Cobalt on the tantalum sublattice at the γus configuration for (110) slip by 1/2[1-11] in Ta (Im-3m, No. 229) was studied in r2SCAN meta-GGA, where its μ(Co) at the nearest site to the fault plane equals 1.32 μB and its local magnetic moment on Co in the bulk-like region away from the fault equals 1.40 μB.

Vacancy-mediated migration of Co in AlOs (Pm-3m, No. 221) (substitutional on the Al site, paired with V_Al) was studied in RPBE on r2SCAN geometries, where its transition-state cobalt magnetic moment equals 1.14 μB.

A foreign Co atom on the (111) crystal face of Rh (Fm-3m, No. 225) (Co substituting for a surface-layer Rh atom at the foot of the close-packed B-type step (triangular microfacet) on unreconstructed vicinal (332), terrace width 12.3 Å, one Co per 8.0 Å of step) was studied in RPBE on rescaled PBEsol geometries, where its μ(Co) equals 1.9 μB.

A foreign Co atom on the (111) crystal face of Cu (Fm-3m, No. 225) (Co substituting for a surface-layer Cu atom at the foot of the close-packed B-type step (triangular microfacet) on unreconstructed vicinal (332), terrace width 11.7 Å, one Co per 7.6 Å of step) was studied in LDA on rescaled PBEsol geometries, where its μ(Co) equals 0.6 μB.